Calculated properties

r2SCAN-L predicts that MoV<sub>5</sub>(100) (Cmmm) (8.5 Å slab) has a DOS within ~0.2 eV of E<sub>F</sub> of 1.438 states/eV per atom.
rVV10 gives a sheet of Nb<sub>3</sub>Se<sub>2</sub> (I4/mmm) (3 monolayers) a DOS within ~0.2 eV of E<sub>F</sub> of 0.422 states/eV per atom.
r2SCAN meta-GGA predicts that In<sub>3</sub>Sc<sub>2</sub>Sr (P4/mmm) has a DOS within ~0.2 eV of E<sub>F</sub> of 0.674 states/eV per atom.
r2SCAN meta-GGA gives Cu<sub>6</sub>Pt(001) (I4/mmm) (11.4 Å slab) a DOS within ~0.2 eV of E<sub>F</sub> of 0.319 states/eV per atom.
DFT-LDA gives AsLaRh<sub>2</sub>Sb(100) (P4/nmm) (4.4 Å slab) a DOS within ~0.2 eV of E<sub>F</sub> of 0.555 states/eV per atom.
r2SCAN+D3(BJ)-ATM gives Nb<sub>4</sub>W<sub>5</sub> (I4/mmm) a DOS within ~0.2 eV of E<sub>F</sub> of 0.565 states/eV per atom.
TASK gives the (100) surface of PtNi2Ga (I-4m2) (3.7 Å film) a DOS within ~0.2 eV of E<sub>F</sub> of 1.094 states/eV per atom.
BEEF-vdW gives Mo<sub>2</sub>RhV<sub>3</sub>(101) (P4/mmm) (5.7 Å slab) a DOS within ~0.2 eV of E<sub>F</sub> of 1.280 states/eV per atom.
DFT-LDA gives BaCuSn (P4/nmm) a DOS within ~0.2 eV of E<sub>F</sub> of 0.616 states/eV per atom.
HSE06 hybrid DFT gives Ag<sub>2</sub>CuIn<sub>4</sub>(110) (C2/m) (4.1 Å slab) (remark: doubtful) a DOS within ~0.2 eV of E<sub>F</sub> of 0.365 states/eV per atom.
HSEsol+SOC predicts that a (001) film of Au2Cu3 (about 15 Å thick, with Pd for the outermost Au) has a DOS within ~0.2 eV of E<sub>F</sub> of 0.258 states/eV per atom.
HISS gives Fe<sub>2</sub>MnNi<sub>3</sub>(010) (Amm2) (3.4 Å slab) a DOS within ~0.2 eV of E<sub>F</sub> of 0.143 states/eV per atom, an electron spin polarization in an energy window around E<sub>F</sub> of 98.43 % and a maximum atom-resolved spin moment of 4.404 Bohr magnetons.
r2SCAN+SOC gives La2RhAs2 (P63/mmc) a DOS within ~0.2 eV of E<sub>F</sub> of 0.633 states/eV per atom.
vdW-DF3-opt2 gives the (100) surface plane of scandium nickel borocarbide (ScNi<sub>2</sub>B<sub>2</sub>C) (I4/mmm) (6.7 Å slab) a DOS within ~0.2 eV of E<sub>F</sub> of 0.574 states/eV per atom.
GGA-PBEsol gives BaPtZn(11-20) (P6<sub>3</sub>/mmc) (8.8 Å slab) a DOS within ~0.2 eV of E<sub>F</sub> of 0.417 states/eV per atom.
GGA-PBEsol predicts that Al<sub>3</sub>Ni<sub>4</sub>Zn(110) (P4/mmm) (8.1 Å slab) has a DOS within ~0.2 eV of E<sub>F</sub> of 0.541 states/eV per atom.